Calculated properties

1. a free-standing (101) film of 12 cation layers cut from polar orthorhombic (Pca21) HfO2, polar axis c, bare: r²SCAN+rVV10 (remark: not checked against measurements; it may have no barrier to the lower form; only metastable; the k-mesh can miss a band edge) depth of the bulk conduction band minimum below the vacuum level of the positive polar face -0.23 eV, depth of the bulk conduction band minimum below the vacuum level of the negative polar face 3.88 eV
2. isolated slab with 12 metal-atom layers built from bulk antipolar Pbca ZrO$_{2}$ in the (100) orientation, pristine surface, indexed using lattice parameters 10.1, 5.3 and 5.1 Å: r²SCAN+rVV10 (remark: not checked against measurements; the k-mesh can miss a band edge) E$_{vac}$ − E$_{CBM}$(bulk) averaged over both faces 3.37 eV
3. vacuum-separated Hf$_{0.5}$Zr$_{0.5}$O$_{2}$ (001) slab containing 6 cation layers and constructed from the monoclinic structure (space group P21/c), hafnium and zirconium occupying alternate planes, 1 NH$_{3}$ added to each face of the 27 Å² cell: r²SCAN+rVV10 (remark: not checked against measurements; sensitive to the arrangement of H; the k-mesh can miss a band edge) bulk-based electron affinity of the surface with the higher vacuum level 2.26 eV, electron affinity E$_{vac}$ − E$_{C}$ (bulk E$_{C}$, lower of the two faces' vacuum levels) 2.11 eV